Simulation summary

At the HSE06 level, the orthorhombic Cd1 Hg1 S2 (100) surface (space group Pna21) (10.8 Å thick) shows a surface energy per unit area of 0.27 J/m². According to r²SCAN, monoclinic Al3 In4 Sb7 (space group Cm) has a calculated largest E_g near the Fermi energy of 0.778 eV and a calculated energy gap between occupied and unoccupied states of 0.778 eV. According to PET-MAD-S 1.6 (machine-learned potential), tetragonal Hf3 Zn2 (space group P4/mmm) has a formation energy from the elements of -0.19 eV/atom. At the r²SCAN level, orthorhombic Al2 As1 In2 P1 Sb2 (space group Amm2) shows a mean separation ⟨d⟩ between indium and its 4 closest neighbors of 2.704 Å. According to HSE06, the hexagonal Mg1 S1 Se1 Zn1 (10-10) surface (space group P63mc) (3.5 Å thick) has a nearest-neighbor distance averaged over all atoms of 2.309 Å, a film thickness (nucleus to nucleus) of 2.578 Å and a shortest interatomic distance of 2.246 Å. According to r²SCAN+SOC, a neutral Ge vacancy (site 1 of 2) in Si2GeSn (space group R3m) (32-atom cell) has a calculated energy gap between occupied and unoccupied states of 0.000 eV. At the vdW-DF-C09 level, a (10-10)-oriented surface of rhombohedral BaHfS3 (barium hafnium sulfide) (space group R-3c) (8.1 Å thick) shows an E_vac − E_CBM of 4.01 eV. At the vdW-DF-C09 level, the (010) surface of AlCu (space group P21/m) (6.0 Å film) shows an E_vac − E_F of 4.59 eV. According to GGA-PBEsol, a (11-20) surface slab of Cu2 Mg1 Se2 (around 8 Å in thickness, indices relative to the ordered structure's axes) has an ionization energy of 4.82 eV. According to r²SCAN, cubic Cr4 Cu1 Se8 Zn1 (space group F-43m) (remark: doubtful: it includes the strain energy of another functional's geometry) has a formation energy from the elements of -0.77 eV/atom. At the r²SCAN level, the tetragonal Pd1 Pt2 Ti2 (100) surface (space group P4/mbm) (7.3 Å thick) shows a density of states N(E) averaged over approximately E_F ± 0.2 eV of 1.043 states/eV per atom. According to r²SCAN+rVV10, triclinic As2 O1 S2 (space group P1) has a m_h* (harmonic average over directions) of 0.503 m₀. According to r²SCAN, As substituting for P in KPO2F2 (space group Pnma) (1 in 4) has an energy of substitution of 4.05 eV. At the PBE0 level, Mn substituting for W in CaWO4 (space group C2/c) (1 in 4) shows a calculated energy gap between occupied and unoccupied states of 2.964 eV, a total magnetization of the cell of 1 μB and a largest on-site spin moment of 0.961 μB. At the GGA-PBEsol level, a (101) surface slab of Cu2 V1 (~10 Å thick ({331} of the parent cubic lattice), outermost Cu replaced by Ni) shows an E_vac − E_F of 4.59 eV. According to GGA-PBEsol, tetragonal Ag1 B1 Cd2 Se4 (space group I-4) has a Debye characteristic temperature from elastic data of 217.8 K. At the MACE-MPA-0 (machine-learned potential) level, the orthorhombic Ca3 Zn1 (010) surface (space group Pnma) (5.0 Å thick) shows a surface energy per unit area of 0.47 J/m². At the HSE06 level, the hexagonal Co5 W1 (10-10) surface (space group P-62m) (7.5 Å thick) (remark: doubtful: it includes the strain energy of another functional's geometry) shows a surface energy per unit area of 1.68 J/m². At the HSE06 level, N at the O position (2-fold site) in orthorhombic Li2SO4 (lithium sulfate) (space group Cmcm) (1/24 substitution) shows a lattice constant a of 5.603 Å, a cell length b of 8.125 Å, a c of 6.117 Å, a d_avg (doped site to nearest atom) of 1.569 Å and a volumetric strain based on volume per atom of 1.089 %. According to HISS, LiNbO3-type magnesium titanate (space group R3c) has a calculated band gap E_g of 5.97 eV. Experiment gives MgTiO3 (R-3) a band gap of 3.7 eV (298 K). At the GGA-PBEsol level, the Cu3Au-type Ni3In (311) surface (4.4 Å thick) shows an E_vac − E_F of 4.55 eV. At the SOGGA level, a neutral Bi vacancy in orthorhombic Ag2 Bi1 Cs4 P1 (space group Amm2) (32-atom cell, chemical potentials of the pure elements) (remark: doubtful: it includes the strain energy of another functional's geometry) shows an energy of formation of 2.75 eV. At the LDA level, rhombohedral Ga2 Ru2 V3 (space group R-3m) shows a density of states N(E) averaged over approximately E_F ± 0.2 eV of 0.555 states/eV per atom. According to HSE06, S at the I position in a sheet of Au2 Br1 I1 (1/9 substitution) (remark: doubtful) has an E_vac − E_CBM of 4.76 eV. According to r²SCAN, a (100)-oriented surface of tetragonal Ta2Si (ditantalum silicide) (space group I4/mcm) (12.3 Å thick) has a calculated band gap E_g of 0.00 eV. When bulk Ta2Si (I4/mcm) is measured, the band gap is 0 eV (metallic, no gap). According to GGA-PBEsol, the trigonal C2 Hf1 S2 Sc3 (11-20) surface (space group P3m1) (6.8 Å thick) has a surface energy per unit area of 2.04 J/m². According to GGA-PBEsol, IrPdNi2Si2 (space group P4mm) has a B_0 of 239 GPa. According to GGA-PBEsol, tetragonal Co1 Fe2 Ni9 (space group P4/mmm) has a density of states N(E) averaged over approximately E_F ± 0.4 eV of 1.066 states/eV per atom, a spin polarization near E_F of -67.33 % and a largest on-site spin moment of 2.850 μB. At the r²SCAN level, RaFAt (space group P4/nmm) shows a cell volume per atom of 33.1 Å³/atom. At the HSE12s level, the rhombohedral Al1 Ba1 Zn2 (11-20) surface (space group R-3m) (4.4 Å thick) shows a calculated band gap E_g of 0.00 eV. At the r²SCAN+rVV10 level, the monoclinic Lu2 O7 Zr2 (110) surface (space group C2/m) (16.3 Å thick) (remark: doubtful: it includes the strain energy of another functional's geometry) shows a surface energy per unit area of 1.48 J/m². According to GGA-PBEsol, the rhombohedral Mo1 Ni2 Si3 (11-20) surface (space group R3m) (7.5 Å thick) has a surface energy per unit area of 2.02 J/m².